{"formula": "gas-phase dissociative electron attachment e⁻ + nPrOH → CH3CH2CH2O⁻ + H", "case": "parent molecule: 1-propanol", "xc": "ωB97M-V//ωB97X-D3(BJ)", "remark": "not checked against measurements", "thermochemical threshold at 0 K [eV]": 2.70}
{"formula": "amorphous InGaZnO_x (In/Ga/Zn molar ratio 1/3/2)", "case": "O atom (neighbours Ga at 1.81 Å (which has 4 O), Zn at 1.99 Å (5 O), Zn at 2.03 Å (4 O)), defect-free, quenched sample 1, rearranged to a lower form, 1 eV broadening, energy scale calibrated to ZnO's measured peak", "xc": "LAK with a full core hole on r²SCAN geometries", "remark": "such values missed their lab check; a learned potential made the glass", "leading-edge position of the O K-edge XAS at σ_abs = 0.25 Mb [eV]": 531.43, "O K-edge XAS centroid (528–548 eV) [eV]": 538.56, "location of the 1st of 2 maxima in the O K-edge absorption cross-section [eV]": 533.7, "E_peak (O K-edge XAS, 2nd of 2 peaks) [eV]": 540.8}
{"formula": "amorphous InGaZnO4 (a-InGaZnO4)", "case": "O atom (neighbours Zn at 1.90 Å (which has 3 O), Zn at 2.00 Å (4 O), In at 2.17 Å (5 O); 2.03 Å from the defect) at an O vacancy (charge +2; the missing O was bonded to 1 In and 3 Zn; nearest metals Zn at 2.2 Å, In at 2.2 Å, Zn at 2.4 Å, Zn at 2.5 Å and Zn at 3.3 Å)", "xc": "r2SCAN", "remark": "such values missed their lab check; a learned potential made the glass", "¹⁷O C_Q [MHz]": 2.30, "quadrupolar asymmetry parameter η_Q": 0.73}
{"formula": "formation of the YH⁺/H⁻ ion pair in electron collisions with free YH2 molecules", "xc": "ωB97M-V//ωB97X-D3(BJ)", "remark": "not checked against measurements", "thermochemical threshold at 0 K [eV]": 8.16}
{"formula": "amorphous HfO2 with 6.7 OH per nm²", "case": "O atom (bonded to Mo) of intact adsorbed MoOCl4, coverage 0.84 per nm²", "xc": "r²SCAN ΔSCF on r²SCAN+rVV10 geometries", "remark": "not checked against measurements; one small patch, and a learned potential made the glass; at best metastable, as a reacted form is lower; a bond of the surface opens", "initial-state component of the O 1s binding energy shift with respect to O bound to Mo in gaseous MoOCl4 [eV]": -1.49}
{"formula": "decomposition of surface-bound CH3CH2CH2 to surface-bound CH3CH2CH and hydrogen adatom on Pt(111)", "xc": "RPBE//rev-vdW-DF2", "forward barrier E_a,fwd, referenced to the adsorbed reactant [eV]": 0.75}
{"formula": "the gas-phase addition MoO2F2 + N2H4 → MoO(NH2NH)(OH)F2", "xc": "ωB97X-D3(BJ)", "Hirshfeld partial charge on the Mo atom of the first reactant [e]": 1.10, "reacting H-N bond distance in reactant 2 [Å]": 1.02, "MBO of the reacting H–N bond in reactant 2": 0.99}
{"formula": "[SnCl2(OH)]⁻ in aqueous solution", "case": "trigonal pyramidal, singlet", "xc": "ωB97M-V/SMD//B3LYP-D4 with no outer waters", "HOMO energy [eV]": -8.642, "LUMO energy level (E_LUMO, potentially a diffuse state) [eV]": 0.825, "implicit-solvent free energy of solvation [kJ/mol]": -218.7, "μ (center-of-mass origin) [D]": 4.88}
{"formula": "reaction H2O* + Br* → HBr* + OH* on the Mo(110) surface", "xc": "rev-vdW-DF2", "breaking O-H bond distance at the TS [Å]": 1.88, "H···Br distance in the TS geometry (bond making) [Å]": 1.47, "magnitude of the imaginary vibrational wavenumber at the saddle point, slab kept rigid [cm-1]": 110, "Q_ads^TS (Bader, net) [e]": -0.64, "zero-point energy contribution to the forward activation barrier [eV]": -0.14}
{"formula": "dried amorphous SiO2 substrate with exposed, strained silicon sites and 1.4 × 10¹⁴ free OH groups per cm²", "case": "C atom (in CH3O3S; bonded to 3 H and S) of reacted MeSO3H (split into CH3O3S (on Si) and H (on O)), coverage 0.69 per nm²", "xc": "r²SCAN on r²SCAN+rVV10 geometries", "remark": "one small patch, and a learned potential made the glass; the surface is metastable, as it has a lower form; other products may be lower", "ground-state Bader charge of C [e]": -0.17, "net Bader charge of the core-ionized carbon atom, core-hole charge included [e]": -1.19, "Bader electrons gained by the adsorbate upon core-hole creation (overestimates the charge transfer)": 0.07}
{"formula": "SiCl2* → SiCl* + Cl* on Si-terminated C54-TiSi2(111) (17.6 preadsorbed Si/nm²)", "case": "1.36 nm² cell", "xc": "rev-vdW-DF2", "remark": "this method missed its lab check on clean surfaces' barriers; the surface itself rearranges; the layer rearranges into a lower form than its reference; an adsorbed state may be short-lived; the layer has a lower arrangement that the search missed; the search may have missed a lower arrangement of the layer", "E_a,rev (from separately adsorbed products) [eV]": 0.75}
{"formula": "4H-silicon carbide", "sg": "P63mc", "case": "Ag_{Si}, on the 2b site with 4 C neighbours at a mean 1.89 Å", "xc": "r2SCAN", "nearest-neighbour Ag–C distance, charge state -3 [Å]": 2.16, "Δr(Ag) from the lattice site, q = -3 [Å]": 0.00}
{"formula": "interstitial H in amorphous In-Ga-Zn oxide (In:Ga:Zn = 2:3:1)", "case": "charge -1, as a hydroxyl whose O is bonded to Zn at 1.88 Å, In at 2.11 Å, with the next O 1.84 Å from H", "xc": "r2SCAN", "remark": "a learned potential made the glass; this method's wavenumbers just missed their lab check", "O-H stretching vibration wavenumber without anharmonic correction [cm-1]": 3434, "O–H bond length [Å]": 0.980, "q_Bader(H) [e]": 0.61}
{"formula": "single F-for-O substitution in an amorphous oxide with cation composition In:Ga:Zn = 2:2:1", "case": "at an O site originally bonded to In at 2.12 Å, Zn at 2.13 Å, In at 2.19 Å, In at 2.25 Å, Fermi level at the conduction band minimum, against ½F2 and ½O2", "xc": "r2SCAN", "remark": "a learned potential made the glass; not checked against measurements; one site in one model; in a larger cell the conduction band may take its electrons; includes a lasting rearrangement of the glass", "E_f (q = -1) [eV]": 0.49}
{"formula": "amorphous Ta2O5 with 4.7 OH per nm²", "case": "Hf(NO3)4 adsorbed, 1.27 nm² cell", "xc": "optB88-vdW//r²SCAN+rVV10", "remark": "not checked against measurements; one patch of a glass that a learned potential made; the slab has a lower form", "energy of molecular adsorption, with negative values meaning bound [eV]": -2.43}
{"formula": "the gas-phase reaction InMe2(NEt2) → InHMe2 + EtN=CHMe", "xc": "CCSD(T)//PBE0-D3(BJ)", "remark": "not checked against measurements", "enthalpy change of the reaction at 298 K [kJ/mol]": 95.3}
{"formula": "Ni(CH2CHCH2)* + H* → Ni* + CH3CHCH2* on NiSi2 (111), Si-terminated surface", "xc": "RPBE//rev-vdW-DF2", "remark": "this method puts whole depositions too far uphill", "reaction energy with each species adsorbed separately [eV]": 0.06}
{"formula": "dissociation of adsorbed N(CH3)3 into CH3N(CH2)CH3* and H* on Al-terminated θ-CuAl2(001)", "xc": "rev-vdW-DF2", "breaking C-H bond distance at the TS [Å]": 1.51, "magnitude of the imaginary vibrational wavenumber at the saddle point, slab kept rigid [cm-1]": 1168, "Q_ads^TS (Bader, net) [e]": -0.97, "zero-point energy contribution to the forward activation barrier [eV]": -0.21}
{"formula": "W(110) (clean surface)", "case": "reaction WCl5 → WCl4* + Cl* at a full inhibitor layer of (dimethylamino)trimethylsilane (bound by SiMe3(NMe2) → SiC5H14N* + ½ H2; 2.0 per nm²), less one molecule per cell,, 1.48 nm² cell, gas at 10 Pa", "xc": "transition-state theory on rev-vdW-DF2//r²SCAN+rVV10", "remark": "not checked against measurements; from a constrained structure, not a true saddle; other bonds change too; with estimated vibrations", "log10 of the back-reaction rate constant in s⁻¹ at 400 °C": 7.6}
{"formula": "Ni_ad on Al-terminated NiAl(210) (CsCl prototype)", "case": "ideal cut, lowest-energy termination", "xc": "PBEsol", "remark": "the same calculation in r2SCAN missed its lab check on pure metals' adatoms", "barrier height for migration along the [001] direction [eV]": 1.01, "diffusion activation energy parallel to [001], including the defect formation energy, for the stoichiometric crystal at 300 °C [eV]": 1.54, "E_m (⊥ [001]) [eV]": 1.58, "effective diffusion barrier across [001], formation energy plus migration barrier, stoichiometric crystal at 300 °C [eV]": 2.12}
{"formula": "a 4-atom Cu cluster on bare cubic TaN(100), distorted", "case": "unreacted with the surface", "xc": "r²SCAN+rVV10", "remark": "this method missed its lab check; the slab's magnetism may be an artefact; a soft, vacancy-free slab, unlike the real crystal", "energy of the heaped or upright form less the flat-lying form [eV]": 0.50}
{"formula": "cubic Laves phase YIr2", "case": "r2SCAN structure", "xc": "r²SCAN + SOC + Boltzmann transport with a constant relaxation time", "remark": "the same calculation in r2SCAN missed its lab check on Hall coefficients for a constant mean free path; the mean Hall coefficient's sign depends on the scattering that is assumed", "initial slope dρ_H/dB of the ordinary Hall resistivity at 295 K (negative if electron-like) [×10⁻¹⁰ m³/C]": -15.9}
{"formula": "the gas-phase reaction ZnI2 + H2O → ZnI(OH) + HI", "xc": "CCSD(T)//PBE0-D3(BJ)", "remark": "not checked against measurements", "enthalpy change of the reaction at 298 K [kJ/mol]": 107.7}
{"formula": "nickel dioxide (NiO2)", "sg": "R-3m", "xc": "r²SCAN+rVV10//rev-vdW-DF2", "remark": "not checked against measurements", "G_f at 200 °C vs. solid Ni and O2 gas at 1 bar (harmonic) [eV per atom]": -0.577, "G_f at 300 °C vs. solid Ni and O2 gas at 1 bar (harmonic) [eV per atom]": -0.512, "G_f at 400 °C vs. solid Ni and O2 gas at 1 bar (harmonic) [eV per atom]": -0.447}